r2SCAN meta-GGA run on amorphous multicomponent oxide with In, Ga and Zn cations in a mole ratio of 4:1:1, In atom (bonded to 6 O; 3.83 Å from the defect) at an O vacancy (charge +2; the missing O was bonded to 3 In and 2 Zn; nearest metals In at 2.3 Å, Zn at 2.5 Å, In at 2.5 Å, Zn at 2.5 Å and In at 2.6 Å) (remark: such values missed their lab check, which had only other elements; a learned potential made the glass; includes a lasting rearrangement of the glass; the sign means little, as η is near 1) finished: quadrupole coupling C_Q of ¹¹⁵In = 153 MHz, field-gradient asymmetry η = 0.94
HSE06 on r2SCAN geometries run on amorphous In-Zn-O with In:Zn = 1:3, In atom (with a share of the trapped electrons; neighbours O at 2.03, 2.15 and 2.17 Å; nearest metal Zn at 2.50 Å; 1.77 Å from the defect) at an O vacancy with one H 3.4 Å away (charge -1; as H on metal; the missing O was bonded to 4 Zn; the metals nearest to the vacant site are In at 1.8 Å, Zn at 1.9 Å, Zn at 1.9 Å, Zn at 2.7 Å and Zn at 3.1 Å) (remark: such values missed their lab check, which had only other elements; a learned potential made the glass; it may ionize in a larger cell; metals trap two of the electrons, and in HSE06 such forms are almost never as stable as charge +1) finished: quadrupole coupling C_Q of ¹¹⁵In = -393 MHz, field-gradient asymmetry η = 0.64